r²SCAN+rVV10 run on (001) orthorhombic Pd2Al surface [Pnma], 15.6 Å film finished: mean density of states in a window of roughly ±0.2 eV centred on E_F = 0.386 states/eV per atom
HSE run on (101) tetragonal MgS surface [P42/mnm], 10.5 Å film finished: surface energy per unit area = 0.6 J/m²
GGA-PBEsol run on orthorhombic Ga6PAs3Sb2 [C222], point defect v_{Sb}×, 24-atom cell (remark: doubtful: it relaxed to a cell whose proportions differ from the given one's by over 8%) finished: total magnetization of the cell = 0.328 μ_B, highest spin moment of any atom = 0.046 μ_B
r²SCAN+rVV10 run on trigonal ordered MoS0.5Se0.25Te1.25 [P3m1], point defect v_{Mo}× (site 3 of 4), 36-atom cell, from the pure elements finished: defect formation enthalpy ΔH_f = 4.1 eV
DFT-LDA run on orthorhombic ordered Ba2CuO2I0.5Cl0.5Br [Amm2] (remark: doubtful: it relaxed to a cell whose proportions differ from the given one's by over 8%) finished: mean density of states in a window of roughly ±0.4 eV centred on E_F = 0.264 states/eV per atom, Ba2CuO2ClBr–Ba2CuO2IBr mixing energy (I4mm endmembers as reference) = 13.61 meV per atom
HSE run on (010) orthorhombic Ag2Au2AsF surface [Fdd2], 7.1 Å film finished: electron affinity (EA) = 5.2 eV
MACE-MPA-0 (machine-learned potential) run on monoclinic BaAgCuSeS [C2/m] finished: largest normal-mode wavenumber at the simulation cell's Brillouin-zone center = 356.8 cm-1
GGA-PBEsol run on triclinic Ba2SrIn [P1], point defect La_{Ba} (11-fold site), 1 in 16 finished: lattice parameter along the a axis = 7.309 Å, lattice parameter b = 10.52 Å, c-axis length = 10.56 Å, average distance from the dopant site to its 11 nearest neighbors = 3.869 Å, relative change in mean atomic volume = -1.661 %
r²SCAN+D3(BJ) run on tetragonal ThNAt [P4/nmm], point defect v_{Th}×, 24-atom cell (remark: doubtful: the moment doesn't fit the electron count, so bands are partly filled on this k-mesh) finished: theoretical largest energy gap near the Fermi level = 2.377 eV, theoretical HOMO-LUMO gap = 0.000 eV
HISS run on hexagonal IrCo9 [P-6m2] (remark: doubtful: the run may have ended in a false, metastable or unconverged electronic or spin state) finished: mean density of states in a window of roughly ±0.4 eV centred on E_F = 0.269 states/eV per atom, electron spin polarization in an energy window around E_F = -12.45 %, highest spin moment of any atom = 2.286 μ_B
r²SCAN run on tetragonal V8Rh [I4/mmm], point defect Ti_{V} (next to 8 V), 1 in 24 finished: mean density of states in a window of roughly ±0.4 eV centred on E_F = 1.128 states/eV per atom
TPSS run on PbB2O3F2 [P31m], sheet, 1 layer (remark: doubtful) finished: VBM depth below vacuum = 10.9 eV
GGA-PBEsol run on WIrCo2 [Cmcm] (remark: without LO-TO splitting) finished: highest-frequency Γ mode without LO–TO splitting = 279 cm-1
MACE-MPA-0 (machine-learned potential) run on monoclinic MnCoFe4Pt2Pd2Ni2 [Pm] finished: volume = 13 A^3/atom
HSE12 run on lizardite-1T (Mg3H4Si2O9), sheet, 2 layers finished: theoretical minimum direct band gap = 1.263 eV
GGA-PBEsol run on trigonal ordered Sn0.4375Ge0.4375Si0.125 [P3m1], point defect Pb_{Ge} (site 3 of 7), 1 in 21 finished: substitutional energy = 0.7 eV
r²SCAN run on hexagonal TiW2NbSe8 [P-6m2] (remark: doubtful: it includes the strain energy of another functional's geometry) finished: ΔE_f = -0.8 eV/atom
PET-MAD-S 1.6 (machine-learned potential) run on cubic Li3TeF [Pm-3m] finished: bulk modulus B = 41 GPa
SevenNet-0 (machine-learned potential) run on AlTiTaO6 [P42nm] finished: ΔE_f = -3.0 eV/atom
MACE-MPA-0 (machine-learned potential) run on (010) orthorhombic Ag5Sn surface [Cmmm], 6.0 Å film finished: surface energy per unit area = 0.9 J/m²
r²SCAN+SOC run on tetragonal IrRh2Zn [I-4m2] finished: mean density of states in a window of roughly ±0.2 eV centred on E_F = 0.684 states/eV per atom, average electron speed at the Fermi level = 3.382 10⁵ m/s
TM run on monoclinic YCuAl2 [C2/m], point defect O_{i}×, 36-atom cell, from the pure elements (remark: doubtful: it includes the strain energy of another functional's geometry) finished: defect formation enthalpy ΔH_f = -3.7 eV
GGA-PBEsol run on hexagonal Ti4SnN2O [P-6m2] finished: stiffness matrix element C33 = 338.6 GPa, stiffness matrix element C44 = 101.5 GPa, Poisson's ratio (Hill) = 0.270, v_L (polycrystal) = 7.289 km s⁻¹, transverse sound velocity v_t of the polycrystalline aggregate = 4.094 km s⁻¹, Debye temperature from elastic constants = 596.3 K
MACE-MPA-0 (machine-learned potential) run on (101) tetragonal YbCuSb2 surface [P4/nmm], 11.7 Å film finished: surface energy per unit area = 0.4 J/m²